MgBaAsH [Pmn2_1] / r²SCAN / calculated least direct gap 2.35 eV
Na4FeOF4 [P21/m] / r2SCAN+U / formation energy -2.59 eV per atom
Ta3CN [P6_3mc] / r²SCAN / magnetic moment 0.00 μB per atom
LaPt2Si2 [P4/nmm], no spin / r²SCAN / shear modulus 55 GPa / Young's modulus 146 GPa